Calculated properties

Pd2CuSn4 (R-3m), (10-11) surface, 11.0 Å film
functional: SOGGA
remark: doubtful: it includes the strain energy of another functional's geometry
specific surface energy: 0.86 J/m2

Ti₂VSi₂Ge(010) (Cmmm), 6.4 Å thick film
functional: r²SCAN+rVV10
remark: doubtful
specific surface energy: 1.30 J/m2

rhombohedral samarium oxyfluoride(0001), 6.4 Å thick film
functional: PBEsol
specific surface energy: 1.03 J/m2

Zn₂ZrGe₂ (zinc zirconium germanide) (Cmcm), (001) surface, 7.6 Å thick film
functional: r2SCAN
specific surface energy: 1.27 J/m2

TiNb₂CN₂(110) (I4/mmm), 4.3 Å thick film
functional: r2SCAN
specific surface energy: 1.49 J/m2

La₂YRhPd₂Sn₃(010) (Amm2), 19.6 Å thick film
functional: HISS
remark: doubtful: it includes the strain energy of another functional's geometry
specific surface energy: 1.15 J/m2

In-Sn-Bi compound InSnBi (F-43m), (110) surface, 5.2 Å thick film
functional: LDA
remark: doubtful: it includes the strain energy of another functional's geometry
specific surface energy: 0.43 J/m2

Pt-Cu-Al compound PtCu₂Al (F-43m), (110) surface, 6.3 Å thick film
functional: EAM (force field)
specific surface energy: 1.75 J/m2

Sc-Ag compound ScAg₈ (I4/mmm), (100) surface, 8.6 Å thick film
functional: HSEsol
remark: doubtful: it includes the strain energy of another functional's geometry
specific surface energy: 1.14 J/m2

Pt-Ni compound Pt₂Ni (I4/mmm), (001) surface, 22.0 Å thick film
functional: PET-OMat-S (machine-learned potential)
specific surface energy: 1.82 J/m2

Ta-Nb-Co compound Ta₅Nb₂Co₆ (R-3m), (10-11) surface, 12.6 Å thick film
functional: HSE03
remark: doubtful: it includes the strain energy of another functional's geometry
specific surface energy: 3.13 J/m2

PtNi₃Si₄ (platinum nickel silicide) (P2₁/m), (010) surface, 8.5 Å thick film
functional: r2SCAN
specific surface energy: 1.83 J/m2

ordered Ga₀.₂Al₀.₈Sb(100) (I-4m2), 8.7 Å thick film
functional: SCAN
remark: doubtful: it includes the strain energy of another functional's geometry
specific surface energy: 0.66 J/m2

InAlTe3 (P21/c), (010) surface, 12.2 Å film
functional: r²SCAN+D4
specific surface energy: 0.27 J/m2

YInSe3 (R3c), (11-20) surface, 14.1 Å film
functional: r2SCAN
remark: doubtful: it includes the strain energy of another functional's geometry
specific surface energy: 0.53 J/m2

RbKNaSb (F-43m), (110) surface, 14.4 Å film
functional: r2SCAN
specific surface energy: 0.28 J/m2